Q: What does r²SCAN on HSE06 geometries give for oxygen on the carbon site neighboring arsenic on the silicon site (OC–AsSi) in 4H-SiC (4H polytype, charge +2, spin 1/2, on the hexagonal site of C and the quasi-cubic site of Si, about Cs symmetry, nucleus: C with 4 Si at 1.87 to 1.89 Å, 4.64 Å from the atom with the most spin) (remark: in a test radical the isotropic part was over 25% off the all-electron value)?
A: The ¹³C Fermi contact term a is 14.0 MHz and the ¹³C anisotropic hyperfine parameter b (A∥ = a + 2b) is 2.64 MHz.